Calculated properties

According to transition-state theory on rev-vdW-DF2//r²SCAN+rVV10, the reaction H* + H* → H2(g) (recombinative desorption) at the two atoms of one dimer (Si-H and Si-H) on H-terminated Si(001)-(2×1) (2.36 nm² cell) (remark: r2SCAN+rVV10 missed its lab check on barriers) has a log k (base 10, s⁻¹), 400 °C of -5.0, a log k (base 10, s⁻¹), 600 °C of -0.7, a log k (base 10, s⁻¹), 800 °C of 1.9 and a log k (base 10, s⁻¹), 1000 °C of 3.7.
At the transition-state theory on ωB97M-V//r²SCAN+rVV10 with a CCSD(T) cluster correction level, the reaction O-GaEt2* + NH3 → O-GaEt(NH2)* + C2H6 (co-reactant's ligand exchange; following O-H* + GaEt3 → O-GaEt2* + C2H6; the grafted Ga is bonded to one O and one OH of the surface) on α-cristobalite SiO2(101) with 4.9 single silanols per nm² (1.63 nm² cell) (remark: r2SCAN+rVV10 missed its lab check on barriers) shows a base-10 logarithm of the rate constant (s⁻¹) at 400 °C, with the adsorbed state as the initial state of 2.3.
According to transition-state theory on r²SCAN+rVV10, the reaction SiHCl3(g) → SiHCl2* + Cl* (dissociative adsorption) at the two atoms of one dimer (bare Si and bare Si) on otherwise H-covered Si(001)-2×1, with one Ge atom just under the site (2.36 nm² cell) (remark: this method missed its lab check on barriers) has a base-10 logarithm of the rate constant (s⁻¹) at 800 °C, with the adsorbed state as the initial state of 11.0.